First-principles data

underdense amorphous InGaZnO4 of density 4.75 g/cm³, In atom (neighbours O at 2.14, 2.17, 2.17, 2.22 and 2.52 Å; H at 1.83 Å; nearest metal Zn at 2.99 Å; 1.83 Å from the defect) at an O vacancy holding one H (charge -1; as H on metal; the missing O was bonded to 3 In; nearest metals In at 2.0 Å, In at 2.2 Å, In at 2.3 Å, Ga at 3.2 Å and Zn at 3.6 Å) by r²SCAN ΔSCF (remark: not checked against measurements; a learned potential made the glass; it may ionize in a larger cell; metals trap two of the electrons, and in HSE06 such forms are almost never as stable as charge +1; without the cell's charged background, about 0.2 eV higher per unit of positive charge) => In 3d core-level shift (CLS) from the mean In binding energy in the pristine film 0.07 eV